DFT results

1. gas-phase reaction Ti(OMe)3(SMe) → Ti(OMe)3 + SMe: ωB97M-V//PBE0-D3(BJ) (remark: not checked against measurements) Gibbs energy of reaction at 700 K and 1 bar 138 kJ/mol